crystal  case  method  remark  result
polar orthorhombic (Pca21) Hf0.5Zr0.5O2 with Sc on 6.25% of the cation sites and W on 3.12% of the cation sites  stress-free, one quasi-random Zr15Hf14Sc2WO64 cell, uniform polarization reversal with the polar and spacer layers swapping roles  DFT (PBEsol)  the same calculation in r2SCAN+rVV10 missed its lab check; another path to the same state is lower; real films switch at far lower fields  intrinsic coercive field from the path's steepest slope (forward) 13.6 MV/cm; intrinsic coercive field from the path's steepest slope (backward) 14.4 MV/cm
an α-In2Se3-type monolayer of AlInS3 (S-Al-S-In-S from the bottom)  the polar form is the one with its fourfold metal below, in the reversed form with its fourfold metal above, on the polar form's lattice  r2SCAN+rVV10  not checked against measurements  energy relative to the polar form 309.00 meV per 5-atom cell; electrostatic potential step (vacuum above minus below) 1.782 V